compound, space group, functional, DD-r2SCANH minimum direct gap minus fundamental gap [eV]
MgCu2SiTe3S, Cm, DD-r2SCANH with spin-orbit coupling, 0.05
Al2CS, R-3m, DD-r2SCANH, 0.68
Ruddlesden–Popper Zr2Ba3O7, -, DD-r2SCANH with spin-orbit coupling, 0.14
BeMgTe2, I-42d, DD-r2SCANH with spin-orbit coupling, 0.00
AcOF, F-43m, DD-r2SCANH with spin-orbit coupling, 0.75
C6H4P4N2F8, P-1, DD-r2SCANH, 0.05
double perovskite CdSr2TeO6, -, DD-r2SCANH with spin-orbit coupling, 0.03
Al5Sb3Te3, Pmm2, DD-r2SCANH with spin-orbit coupling, 0.05
2H-silver aluminate, -, DD-r2SCANH with spin-orbit coupling, 1.24
Ag2B2Se3S, C2, DD-r2SCANH with spin-orbit coupling, 0.02
Rb2SnTe5, I4/mcm, DD-r2SCANH with spin-orbit coupling, 0.03
calcite-type scandium borate, R-3c, DD-r2SCANH, 0.00
Ga2MgSiAs4, I-42m, DD-r2SCANH with spin-orbit coupling, 0.00